Compound, Symmetry, Case, Theory, Remark, Solute-vacancy binding energy (positive if they attract) [eV]
NNb2, P-31m, "vacancy-mediated cadmium diffusion, substitutional on the Nb site, paired with V_Nb", PBEsol on r²SCAN geometries, not checked against measurements, 0.36
Al3Ti, I4/mmm, "vacancy-mediated beryllium diffusion, substitutional on the Al site, paired with V_Al", DFT (r2SCAN), not checked against measurements; the host rearranges differently round the pair and the lone vacancy; in the lowest pair an atom of Ti has filled the Al vacancy and left its own site empty, 0.11
NV, P-6m2, "vacancy-mediated cadmium diffusion, substitutional on the N site, paired with V_N", PBEsol on r²SCAN geometries, not checked against measurements; a structure wasn't relaxed in its final electronic state; the host rearranges differently round the pair and the lone vacancy, 1.20
B2Nb, P6/mmm, "vacancy-mediated germanium diffusion, substitutional on the Nb site, paired with V_Nb", DFT (r2SCAN), not checked against measurements; the ideal crystal is unstable in this method, 0.27
CoSi2, Fm-3m, "vacancy-mediated calcium diffusion, substitutional on the Si site, paired with V_Si", DFT (r2SCAN), not checked against measurements; the host rearranges differently round the pair and the lone vacancy, 3.37
IrO2, P42/mnm, "Y migration by the vacancy mechanism, on Ir's site, paired with a vacancy of Ir", optB86b-vdW on r²SCAN geometries, not checked against measurements; a structure wasn't relaxed in its final electronic state, 0.37
NTi, Fm-3m, "vacancy-mediated bismuth diffusion, substitutional on the Ti site, paired with V_Ti", PBEsol on r²SCAN geometries, not checked against measurements, 0.50
ScAl, Pm-3m, "Ir migration by the vacancy mechanism, on Sc's site, paired with a vacancy of Sc", RPBE on r²SCAN geometries, not checked against measurements; may not be converged with the cell's size, 0.14